Computed values

- HfO2 (polar orthorhombic, Pca2_1) co-doped with La on 6.25% and Ce on 3.12% of cation sites, with charge-compensating vacancies on 1.56% of the O sublattice, stress-free, one quasi-random Hf29La2CeO63 cell, uniform polarization reversal with oxygen crossing the cation planes, through Pbcm: r²SCAN+rVV10 (remark: this method missed its lab check; real films switch at far lower fields) ideal coercive field from the steepest point of the switching energy profile, forward 16.7 MV/cm, E_c,int from the path's maximum slope, backward direction 16.8 MV/cm